aluminium nitride (F-43m, no. 216); r²SCAN+rVV10; shear modulus G: 132 GPa; modulus of elasticity: 327 GPa [lab value: AlN (P63mc): shear modulus = 130 GPa, Young's modulus = 310 GPa (ceramic, 99.8% pure)]
Ta3Zr2C4O (R-3m, no. 166); r²SCAN; shear modulus G: 171 GPa; modulus of elasticity: 424 GPa
SnRhZr (P-62c, no. 190); r²SCAN; shear modulus G: 68 GPa; modulus of elasticity: 177 GPa
V2O5 (Cc); r²SCAN+U; shear modulus G: 25 GPa; modulus of elasticity: 60 GPa
YbTa2O6 (Pnma); r²SCAN; shear modulus G: 87 GPa; modulus of elasticity: 220 GPa
ordered W0.5Mo0.5O3 (Fm-3m, no. 225); r²SCAN+U; shear modulus G: 128 GPa; modulus of elasticity: 325 GPa
barium metatantalate (Fm-3m, no. 225); r²SCAN; shear modulus G: 127 GPa; modulus of elasticity: 319 GPa
V3Nb6O11 (P-3m1, no. 164); r²SCAN; shear modulus G: 124 GPa; modulus of elasticity: 313 GPa
Pt2CuSn2 (P-3m1); r²SCAN+rVV10; shear modulus G: 33 GPa; modulus of elasticity: 91 GPa
dihafnium silicide (I4/mcm, no. 140); r²SCAN; shear modulus G: 109 GPa; modulus of elasticity: 263 GPa
CaTl2S2 (R-3m, no. 166); r²SCAN+rVV10; shear modulus G: 17 GPa; modulus of elasticity: 42 GPa
GaSmS3 (Pnma, no. 62); r²SCAN; shear modulus G: 34 GPa; modulus of elasticity: 83 GPa